Simulation summary

r²SCAN+rVV10 predicts that the reaction [C2H3O2]* + Ta(NMe2)5 → NMe2* + [C2H3O2]Ta(NMe2)4* (Ta(NMe2)5 = pentakis(dimethylamido)tantalum) at a full inhibitor layer of acetic acid (bound by AcOH → C2H3O2* + ½ H2; 7.6 per nm²) on clean (0001) surface of ruthenium (1.57 nm² surface unit cell) (remark: not checked against measurements; a surface atom is drawn up, over an unknown barrier; from a constrained structure, not a true saddle) has a transition-state energy (relative to the separated reactants) of 6.62 eV and an activation barrier (from the adsorbed state) of 7.24 eV.

r²SCAN+rVV10 gives a free-standing Hf₀.₅Zr₀.₅O₂ slab (parent phase: polar orthorhombic Pca21, orientation: (010), cation layers: 5) (c-axis polarization, alternating hafnium and zirconium planes, uncovered surfaces) (remark: the same calculation in HSE06 missed its lab check; the k-mesh can miss a band edge) an ionisation energy (from the bulk band edge, face with the higher vacuum level) of 8.06 eV and an ionisation energy (from the bulk band edge, face with the lower vacuum level) of 7.75 eV.

a collision-limit estimate on CCSD(T)//PBE0-D3(BJ) gives the gas-phase reaction ZrI → Zr + I (remark: not checked against measurements; spin-orbit coupling is treated only roughly; a ground state's spin is unsure) a log10 of an upper bound on the high-pressure rate constant in s⁻¹ (200 °C) of -18.6, a log10 of an upper bound on the high-pressure rate constant in s⁻¹ (300 °C) of -12.9 and a log10 of an upper bound on the high-pressure rate constant in s⁻¹ (400 °C) of -8.8.

DD-r²SCAN predicts that Oᵢ in GaAs (lowest-energy configuration for each charge state) has a transition level above valence band (0/-2) of 1.19 eV, a pressure coefficient of the transition level's height above the valence band (0/-2) of -17 meV/GPa and a pressure coefficient of the transition level's depth below the conduction band (0/-2) of 130 meV/GPa.